DFT results

According to DFT (PBEsol), Ti at a Σ = 13 (510)[001] symmetric tilt GB in face-centred cubic Cu (one solute per 0.98 nm² of boundary area) (remark: only its sign in r2SCAN was checked against measurements) has a Rice-Wang change in cleavage work per impurity atom (negative when embrittling), impurity left in place on cleavage of 1.15 eV. At the RPBE level, O at the coincidence interface of Rh(111) with cubic (3C) SiC(111) terminated by Si (solute coverage 1 atom per 0.75 nm², 4:3 coincidence cell, 30° rotation, SiC strained 0.7% and 0.7%) (remark: the same calculation in r2SCAN missed its lab check; an idealized interface, with no sites tried inside the SiC; the conductor would break within itself first) shows a Rice-Wang strengthening energy per solute atom (positive = strengthening, negative = embrittling), solute remaining on the Rh surface of -1.41 eV. According to RPBE, Pd segregant at the coincidence interface between Cu(111) and β-Si3N4(0001) (solute coverage 1 atom per 0.50 nm², 9:1 coincidence cell, 0° rotation, Si3N4 strained -0.3% and -0.3%) (remark: the same calculation in r2SCAN missed its lab check; an idealized interface, with no sites tried inside the Si3N4; the conductor would break within itself first; the fracture surfaces are metastable; includes a transfer of charge that parted faces wouldn't have) has an effect of solute on work of separation, per solute atom, Rice-Wang (positive = cohesion-enhancing, negative = embrittling), Si3N4-side fracture surface carrying the solute of 0.76 eV. At the DFT (PBEsol) level, Fe at the Σ9 (114)[1-10] symmetric tilt grain boundary in bcc Mo (one solute atom per 0.84 nm²) (remark: only its sign in r2SCAN was checked against measurements) shows a Rice-Wang embrittlement energy per solute atom, signed negative for embrittlers and positive for cohesion enhancers, solute at its lowest-energy site on either fracture surface of 0.45 eV. According to DFT (r2SCAN), Si substituting for Al at the coincidence interface of Al-terminated θ-CuAl2(001) with TiN(001) (solute coverage 1 atom per 0.72 nm², 1:4 coincidence cell, 0° rotation, TiN strained 0.3% and 0.3%) (remark: this method missed its lab check; an idealized interface, with no sites tried inside the TiN) has an effect of solute on work of separation, per solute atom, Rice-Wang (positive = cohesion-enhancing, negative = embrittling), CuAl2-side fracture surface carrying the solute of -0.20 eV and a solute effect on work of separation, ΔW_sep per unit area, solute on the CuAl2 cleavage surface of -0.04 J m⁻². At the DFT (r2SCAN) level, Cl at the coincidence interface of Cu(111) with bcc Ta(110) (one solute atom per 0.78 nm², matched at 14:10 surface cells, rotated by 10.2°, Ta strained by 3.1% and -2.7%) (remark: this method missed its lab check; an idealized interface, with no sites tried inside the Ta; the conductor would break within itself first) shows a Rice-Wang strengthening energy per solute atom (positive = strengthening, negative = embrittling), solute remaining on the Cu surface of -2.77 eV and a ΔW_sep (solute on the Cu fracture surface) of -0.57 J m⁻². At the RPBE level, hcp Ru Σ7 (21-30)[0001] symmetrical tilt grain boundary with N impurity (one solute per 0.61 nm² of boundary area) (remark: only its sign in r2SCAN was checked against measurements; a lower, rearranged form isn't counted; the host has moments that may be an artifact) shows a Rice-Wang embrittlement energy per solute atom, signed negative for embrittlers and positive for cohesion enhancers, solute at its lowest-energy site on either fracture surface of -1.14 eV. At the DFT (PBEsol) level, substitutional Si on the Sc site at the Σ5 (310)[001] symmetric tilt grain boundary in L1₂-ordered Al3Sc (one solute per 1.06 nm² of boundary area) (remark: not checked against measurements) shows a Rice-Wang embrittlement energy per solute atom, signed negative for embrittlers and positive for cohesion enhancers, solute at its lowest-energy site on either fracture surface of -0.83 eV. According to DFT (PBEsol), the t-MoSi2(110)/Si-terminated 3C-SiC(111) coincidence interface containing interstitial B (solute coverage 1 atom per 0.71 nm², 4:9 coincidence cell, 0.1° rotation, SiC strained -2% and -2.3%) (remark: the same calculation in r2SCAN missed its lab check; an idealized interface, with no sites tried inside the SiC; a lower, rearranged form isn't counted; includes a transfer of charge that parted faces wouldn't have) has an effect of solute on work of separation, per solute atom, Rice-Wang (positive = cohesion-enhancing, negative = embrittling), SiC-side fracture surface carrying the solute of -1.57 eV. At the RPBE level, interstitial N at the Σ5 (210)[001] symmetric tilt grain boundary in fluorite NiSi2 (one solute atom per 1.30 nm²) (remark: not checked against measurements; the cut leaves faces that lie above the crystal's plain ones) shows a Rice-Wang change in cleavage work per impurity atom (negative when embrittling), impurity left in place on cleavage of 0.03 eV. According to DFT (PBEsol), N at the coincidence interface of Ru(0001) with N-terminated WC-type TaN(0001) (one solute atom per 1.01 nm², matched at 16:13 surface cells, rotated by 13.9°, TaN strained by 2.2% and 2.2%) (remark: the same calculation in r2SCAN missed its lab check; an idealized interface, with no sites tried inside the TaN; the fracture surfaces are metastable) has an effect of solute on work of separation, per solute atom, Rice-Wang (positive = cohesion-enhancing, negative = embrittling), TaN-side fracture surface carrying the solute of 0.04 eV. According to DFT (PBEsol), S at the coincidence interface of Ir(111) with bcc Ta(110) (one solute atom per 0.77 nm², matched at 6:5 surface cells, rotated by 19.5°, Ta strained by 0.8% and -1.3%) (remark: the same calculation in r2SCAN missed its lab check; an idealized interface, with no sites tried inside the Ta; the conductor would break within itself first) has a Rice-Wang strengthening energy per solute atom (positive = strengthening, negative = embrittling), solute remaining on the Ta surface of -4.27 eV.